Calculated properties

With r²SCAN shifted to the HSE06 gap, we obtain for SnRhKO4 (Imma, orthorhombic) a RI at 589 nm (along a) of 2.32, a n_b(589 nm) of 2.09 and a refractive index n_c at 589 nm of 2.16.